1. monoclinic CuS3SnY (space group #11), +1.5% (001) biaxial strain: r²SCAN elastic strain energy 2.497 meV per atom, ⟨σ_∥⟩ (tension positive) 1.178 GPa
2. rhombohedral B2O6PtSr (space group #148), -3.6% (0001) biaxial strain: r²SCAN (remark: doubtful: two programs disagree under PBEsol) elastic strain energy 22.16 meV per atom
3. monoclinic Mo2NbW4 (space group #8), +3% (001) biaxial strain: SevenNet-0 (machine-learned potential) elastic strain energy 14.67 meV per atom, ⟨σ_∥⟩ (tension positive) 4.737 GPa
4. C3H6N8 (space group P-1), +2% biaxial strain in the (001) plane: r2SCAN+D3(BJ) elastic strain energy 0.825 meV per atom, ⟨σ_∥⟩ (tension positive) 0.776 GPa
5. orthorhombic Fe3Ni2Pt (space group #65), +3.6% [001]/[100] shear strain: SevenNet-l3i5 (machine-learned potential) elastic strain energy 3.371 meV per atom, τ 2.449 GPa
6. Cu2ZnGeTe4 (space group I-42m), +2.25% shear strain between [001] and [100]: r²SCAN elastic strain energy 1.545 meV per atom, τ 0.802 GPa
7. cubic AgBC4N4 (space group #215), +1.6% uniaxial strain parallel to [001]: MACE-MPA-0 (machine-learned potential) elastic strain energy 0.120 meV per atom, uniaxial stress σ (positive in tension) 0.109 GPa
8. Fe2CoPt2Ni3 (space group Pmmm), -2.25% uniaxial strain along [100], other dimensions held: MACE-MPA-0 (machine-learned potential) elastic strain energy 6.591 meV per atom, uniaxial stress σ (positive in tension) -7.470 GPa
9. trigonal BaO6Rh2Sr (space group #156), +3.6% (0001) biaxial strain: PET-OMat-S (machine-learned potential) elastic strain energy 14.51 meV per atom, ⟨σ_∥⟩ (tension positive) 3.951 GPa
10. rhombohedral C3Ga2Hf5 (space group #166), +1.6% (10-10) biaxial strain: MACE-MPA-0 (machine-learned potential) elastic strain energy 6.490 meV per atom, ⟨σ_∥⟩ (tension positive) 4.047 GPa
11. monoclinic benzene (C6H6) (space group P21/c), +3% biaxial strain in the (001) plane, other dimensions held: r2SCAN+D3(BJ) elastic strain energy 0.852 meV per atom, ⟨σ_∥⟩ (tension positive) 0.442 GPa
12. trigonal S7Sn4Te (space group #156), +1.5% (0001) biaxial strain: r2SCAN+D3(BJ) elastic strain energy 4.834 meV per atom, ⟨σ_∥⟩ (tension positive) 2.057 GPa
13. monoclinic Cr2GaNaO8 (space group #12), biaxially strained by +3.6% in the (100) plane, cell otherwise fixed: r²SCAN elastic strain energy 12.88 meV per atom, ⟨σ_∥⟩ (tension positive) 4.201 GPa
14. tetragonal AgAuBi2Sr2 (space group #115), +2% [100] uniaxial strain, lateral dimensions fixed: PET-OMat-S (machine-learned potential) elastic strain energy 2.582 meV per atom, uniaxial stress σ (positive in tension) 1.275 GPa
15. C17H15NO4 (space group P1), -2% biaxial strain in the (001) plane: rVV10 elastic strain energy 0.229 meV per atom, ⟨σ_∥⟩ (tension positive) -0.270 GPa
16. trigonal In3Pd2 (space group #164), -2% (10-10) biaxial strain: r²SCAN (remark: doubtful) elastic strain energy 9.622 meV per atom